HgB2GeO6 (space group R-3), -0.75% biaxial strain in the (11-20) plane by r²SCAN => strain-induced change in total energy 1.109 meV per atom, mean in-plane stress (negative in compression) -2.093 GPa